Computed values

V5Se4(110) in I4/m (13.0 Å thick) was studied in r2SCAN meta-GGA, where its work function φ equals 3.89 eV.
Within HISS, SrAg4Ge2(100) in Cmmm (6.6 Å thick) is found to have a work function φ of 3.93 eV.
W2Co3Pt4(100) in C2/m (12.1 Å thick) was studied in vdW-DF2, where its work function φ equals 4.71 eV.
The (110) surface of Ta3Mo4Cr in P4/mmm (11.1 Å film) was studied in r2SCAN meta-GGA, where its work function φ equals 4.62 eV.
V2O3(11-20) in R-3 (4.8 Å thick) was studied in DFT (PBEsol), where its work function φ equals 4.39 eV. In the lab, V2O3 (R-3c) shows a work function of 4.9 eV (average for clean surface).
Within HSE06 hybrid DFT, IrO2(101) in P42/mnm (12.9 Å thick) is found to have a work function φ of 5.45 eV.
Au3InSb2(100) in I4/mmm (5.9 Å thick) was studied in r²SCAN+SOC, where its work function φ equals 4.56 eV.
Within r2SCAN meta-GGA, the (110) surface of La2Ni2Ga in Cmmm (11.3 Å film) is found to have a work function φ of 2.41 eV.
Within r²SCAN+SOC, Mg2PdAl(0001) in P63/mmc (8.6 Å thick) is found to have a work function φ of 2.97 eV.
Pt4In(001) in Imma (6.9 Å thick) was studied in DFT (PBEsol), where its work function φ equals 4.78 eV.
La2AgSi3(11-20) in P-6m2 (8.4 Å thick) was studied in HSE06 hybrid DFT, where its work function φ equals 3.62 eV.
MgIr2O6(001) in P42/mnm (9.3 Å thick) was studied in DFT-LDA, where its work function φ equals 6.01 eV.
Within MS-PBEl, YPt2Ge(110) in Pnma (7.6 Å thick) is found to have a work function φ of 4.12 eV.
Au2Al(001) in Pnma (13.3 Å thick) was studied in DFT (PBEsol), where its work function φ equals 4.92 eV.
Within rev-vdW-DF2, the (11-20) surface of Sc2InS in R3m (8.8 Å film) is found to have a work function φ of 3.26 eV.
Within DFT-LDA, the (010) surface of OsTe2 in Pnnm (16.0 Å film) is found to have a work function φ of 4.95 eV.
CrRu3(100) in Imm2 (4.0 Å thick) was studied in r2SCAN meta-GGA (remark: doubtful: a missing or small moment may come from starting with too little spin, or none), where its work function φ equals 4.35 eV.
Within SG4, the (11-20) surface of VWTaC3 in P3m1 (6.1 Å film) is found to have a work function φ of 4.28 eV.
Within rVV10, a sheet of ZrReS4 in C2/m (3 layers) is found to have a work function φ of 5.90 eV.
Within r2SCAN meta-GGA, Ti3C2N(010) in Immm (10.6 Å thick) is found to have a work function φ of 3.68 eV.
Within DFT (PBEsol), YCoGe2(001) in Cmcm (6.1 Å thick) is found to have a work function φ of 4.24 eV.
TaNbSn(100) in I4mm (8.8 Å thick) was studied in r2SCAN meta-GGA, where its work function φ equals 3.94 eV.
Within rMS-RPBEl, MgAg3ZnGa(001) in P21/m (8.9 Å thick) (remark: doubtful) is found to have a work function φ of 3.93 eV.
TiTe4(110) in P4/mcc (18.2 Å thick) was studied in WC, where its work function φ equals 4.29 eV.